Calculated properties

r²SCAN+rVV10 gives the 7-cation-layer free-standing (0001) slab of hexagonal wurtzite GaN (P63mc) (2×2 cell of 35 Å², terminated by 3 OH⁻ (positive face) and 3 H⁺ (negative face), with 1 Ga replaced by In in the surface cation layer at the negative face) (remark: this method missed its lab check) a segregation energy from the film's middle (negative if favorable) of 0.019 eV per In.